Calculated properties

A (0 0 1)-oriented surface of Zr3Al2O (P4_132, no. 213) (t_film = 3.7 Å) was studied in optPBE-vdW, where its DOS within ~0.2 eV of E_F equals 1.030 states/eV per atom.
A (10-10)-oriented surface of RuZn2Si (P6_3/mmc, no. 194) (t_film = 10.3 Å) was studied in r²SCAN (remark: doubtful), where its DOS within ~0.2 eV of E_F equals 0.410 states/eV per atom.
Zr2CoS4 (Cm, no. 8) was studied in PBEsol, where its DOS within ~0.2 eV of E_F equals 0.449 states/eV per atom, its near-E_F spin polarization equals -32.75 % and its maximum local spin moment equals 0.563 μB.
The (100) surface of CaAuIn (Pnma) (7.3 Å film) was studied in PBEsol, where its DOS within ~0.2 eV of E_F equals 0.610 states/eV per atom.
A (0 1 0)-oriented surface of Ti2Ni2GeSi (Pmc2_1, no. 26) (t_film = 14.0 Å) was studied in r²SCAN, where its DOS within ~0.2 eV of E_F equals 0.602 states/eV per atom.
Within r²SCAN+SOC, the (100) surface of AgInBi (Immm) (6.2 Å film) (remark: doubtful) is found to have a DOS within ~0.2 eV of E_F of 0.384 states/eV per atom.
Within PBEsol, a (110) film of Mg3Ir2Ag (about 11 Å thick (on the ordered crystal's own axes), with Au for the outermost Ag) is found to have a DOS within ~0.2 eV of E_F of 0.474 states/eV per atom.
Within vdW-DF, TiNi2Si6 (P-3m1, no. 164) is found to have a DOS within ~0.2 eV of E_F of 0.406 states/eV per atom.
The (001) surface of CaNiGa2 (Cmcm) (10.3 Å film) was studied in r²SCAN, where its DOS within ~0.2 eV of E_F equals 0.492 states/eV per atom.
A (0 1 0)-oriented surface of Ti6WIr5 (Cmmm, no. 65) (t_film = 12.9 Å) was studied in HSE06, where its DOS within ~0.2 eV of E_F equals 0.374 states/eV per atom.
WRh2Co (Ama2, no. 40) was studied in optB88-vdW, where its DOS within ~0.2 eV of E_F equals 0.753 states/eV per atom, its near-E_F spin polarization equals -1.10 % and its maximum local spin moment equals 0.533 μB.
Ba2Au2Sn (Immm, no. 71) was studied in r²SCAN, where its DOS within ~0.2 eV of E_F equals 0.286 states/eV per atom.
Na2IrO4 (C2/m, no. 12) was studied in r²SCAN, where its DOS within ~0.2 eV of E_F equals 0.493 states/eV per atom, its near-E_F spin polarization equals 99.66 % and its maximum local spin moment equals 0.523 μB.
Within PBEsol, IrPdSi2 (Pmc21) is found to have a DOS within ~0.2 eV of E_F of 0.205 states/eV per atom, a G_VRH of 89.63 GPa, a polycrystalline Young's modulus (Hill) of 233.8 GPa, a Hill-averaged Poisson ratio of 0.304, a longitudinal sound velocity v_l (polycrystalline) of 5.569 km/s and a speed of sound (shear waves, polycrystal) of 2.953 km/s.
Within vdW-DF-cx, the (001) surface of Ti2TaNb3 (P-1) (13.8 Å film) is found to have a DOS within ~0.2 eV of E_F of 1.531 states/eV per atom.
Within r²SCAN, the (101) surface of IrO2 (P42/mnm) (12.9 Å film) is found to have a DOS within ~0.2 eV of E_F of 0.510 states/eV per atom.
Within PBEsol, a (10-10) film of Zr6AlAs2 (about 13 Å thick (on the ordered crystal's own axes), with Hf for the outermost Zr) is found to have a DOS within ~0.2 eV of E_F of 0.967 states/eV per atom.
A (1 1 0)-oriented surface of Co3Ni2Si5 (P4/mmm, no. 123) (t_film = 7.9 Å) was studied in LDA, where its DOS within ~0.2 eV of E_F equals 0.588 states/eV per atom.
Within vdW-DF3-opt2, Zr2CoGa (P2_1/m, no. 11) is found to have a DOS within ~0.2 eV of E_F of 0.826 states/eV per atom.
A (0 0 1)-oriented surface of ZrTa5Ru6 (P2/m, no. 10) (t_film = 20.4 Å) was studied in HSE06, where its DOS within ~0.2 eV of E_F equals 0.498 states/eV per atom.
Within r²SCAN+D3(BJ)-ATM, Sc4Ga2O (I4/mmm, no. 139) is found to have a DOS within ~0.2 eV of E_F of 0.417 states/eV per atom.
The (11-20) surface of Ru3Ir (P-6m2) (6.7 Å film) was studied in PBEsol, where its DOS within ~0.2 eV of E_F equals 1.282 states/eV per atom.
Sc3RuRh2Ga3 (P-62m) was studied in PBEsol, where its DOS within ~0.2 eV of E_F equals 0.743 states/eV per atom.
A (100)-oriented film of Y2HfGa2 (about 14 Å thick, orientation given in the ordered crystal's axes, with indium in place of the outermost gallium) was studied in PBEsol, where its DOS within ~0.2 eV of E_F equals 1.127 states/eV per atom.
The (010) surface of Sc6Se2S3 (C2/m) (5.5 Å film) was studied in HSE06, where its DOS within ~0.2 eV of E_F equals 0.507 states/eV per atom.
Within r²SCAN, a (1 0 0)-oriented surface of Sn4PSe3 (I4/mmm, no. 139) (t_film = 5.8 Å) (remark: doubtful) is found to have a DOS within ~0.2 eV of E_F of 0.398 states/eV per atom.
BaWFeP2 (I-4m2, no. 119) was studied in vdW-DF2, where its DOS within ~0.2 eV of E_F equals 0.579 states/eV per atom, its near-E_F spin polarization equals -18.07 % and its maximum local spin moment equals 1.978 μB.
Within PBEsol, a (1 1 1)-oriented surface of Co3Pd (Pm-3m, no. 221) (t_film = 4.1 Å) is found to have a DOS within ~0.2 eV of E_F of 1.083 states/eV per atom, a near-E_F spin polarization of -77.89 % and a maximum local spin moment of 1.792 μB.
A (0 0 1)-oriented surface of C54 TiGe2 (t_film = 10.9 Å) was studied in r²SCAN+rVV10, where its DOS within ~0.2 eV of E_F equals 0.664 states/eV per atom.
AgAl7 (R-3m, no. 166) was studied in r²SCAN, where its DOS within ~0.2 eV of E_F equals 0.347 states/eV per atom.
Within PBEsol, a (11-20)-oriented surface of ordered In0.75Al0.25P (R-3m, no. 166) (t_film = 3.8 Å) is found to have a DOS within ~0.2 eV of E_F of 0.285 states/eV per atom.
Within HSEsol, a (1 1 0)-oriented surface of Zr5RuCo4 (P4/mmm, no. 123) (t_film = 9.0 Å) is found to have a DOS within ~0.2 eV of E_F of 0.503 states/eV per atom, a near-E_F spin polarization of 4.97 % and a maximum local spin moment of 1.738 μB.